DFT results

Task: estimate the r²SCAN result for monoclinic CaGaAlSe$_{2}$S$_{2}$ in P2$_{1}$, monoclinic ((010) biaxial strain, ε = +0.8%) (remark: doubtful: two programs disagree under PBEsol).
Answer: smallest first-neighbour distance of gallium 2.274 Å